Computed values

Compound & Space group & Case & Theory & Remark & Maximum zone-center phonon frequency (no LO-TO splitting) [cm-1] \\
\hline
BeCdGe2As4 & I-4 & - & PET-OMat-S (machine-learned potential) & without LO-TO splitting & 465 \\
Sr4Sb2O & I4mm & under uniaxial strain of +2% in the [001] direction & r2SCAN meta-GGA & without LO-TO splitting & 295 \\
SrZrSO6 & P312 & - & r2SCAN+D3(BJ)-ATM & without LO-TO splitting & 757 \\
ThOsH6 (thorium osmium hydride) & R-3m & 4 GPa & PBEsol0 & without LO-TO splitting & 2159 \\
W3Si4 (tungsten silicide) & I4/mmm & shear strain of +2.25% between the [110] and [001] directions & r2SCAN meta-GGA & without LO-TO splitting & 444 \\
intermetallic Ag3IrAu2 & P4/mmm & - & DFT (PBEsol) & without LO-TO splitting & 181 \\
intermetallic Ti2TaNi & P4/mmm & - & r2SCAN meta-GGA & without LO-TO splitting & 253 \\
GeTiO4 & Cmmm & - & vdW-DF & without LO-TO splitting & 754 \\
Ag2GeSiSe4 & Fmm2 & - & r2SCAN meta-GGA & without LO-TO splitting & 420 \\
ScAu5Si (scandium gold silicide) & P4/mmm & - & MACE-MPA-0 (machine-learned potential) & without LO-TO splitting & 223 \\
MoIr2Si2 & P-3m1 & - & DFT (PBEsol) & without LO-TO splitting & 362 \\
Bi2OS2 & P4/nmm & - & HSE06+D3 & without LO-TO splitting & 497 \\
KAlO2 & P63/mmc & - & DFT-LDA & without LO-TO splitting & 786 \\
Ga2BAs3 & Imm2 & - & DFT (PBEsol) & without LO-TO splitting & 606 \\
FeNi2Te4 & C2/m & at 10 GPa & PET-OMat-S (machine-learned potential) & without LO-TO splitting & 248 \\
CaBaTi2O6 (calcium barium titanium oxide) & Amm2 & - & r2SCAN meta-GGA & without LO-TO splitting & 799 \\
intermetallic HfTaIn4 & P4/mmm & +1% equibiaxial strain in (001) & r2SCAN meta-GGA & without LO-TO splitting & 168 \\
gamma-TiAl & P4/mmm & - & DFT (PBEsol) & without LO-TO splitting & 309 \\
intermetallic Li5AgCu4 & Cmmm & - & PET-OMat-S (machine-learned potential) & without LO-TO splitting & 438 \\
Cd5Se4Te & R3m & - & DFT (PBEsol) & without LO-TO splitting & 193 \\
LaIrIn3 & I4mm & - & N12 & without LO-TO splitting & 193 \\
LiInO2 (lithium indium oxide) & R-3m & - & DFT (PBEsol) & without LO-TO splitting & 485 \\
CuHg2AlS4 (copper mercury aluminum sulfide) & I-4 & - & r2SCAN meta-GGA & without LO-TO splitting & 432 \\
RbLiZnF6 (rubidium lithium zinc fluoride) & P312 & using the RbLiHgF6 cell parameters & r2SCAN meta-GGA & without LO-TO splitting & 466 \\
In2SnS & I-42d & -0.75% biaxial strain in the (001) plane & DFT-LDA & without LO-TO splitting & 240 \\
Sr2C3 (strontium carbide) & Pnnm & - & DFT (PBEsol) & without LO-TO splitting & 1653 \\
laitakarite (Bi4Se3) & - & +3% biaxial (0001) strain at constant perpendicular cell length & rVV10 & without LO-TO splitting & 143 \\
intermetallic Nb3Hg & Pm-3n & - & vdW-DF2 & without LO-TO splitting & 199 \\
K2CdZnP2 (potassium cadmium zinc phosphide) & P-6m2 & - & PET-OMat-S (machine-learned potential) & without LO-TO splitting & 310 \\
Na2LiInI4 (sodium lithium indium iodide) & I4/mmm & - & r2SCAN meta-GGA & without LO-TO splitting & 240 \\
RbKSe (rubidium potassium selenide) & F-43m & - & DFT-LDA & without LO-TO splitting & 121 \\
Cr3N2 & R-3m & -2.4% uniaxial strain along [1-100] & HSE06 hybrid DFT & without LO-TO splitting & 678 \\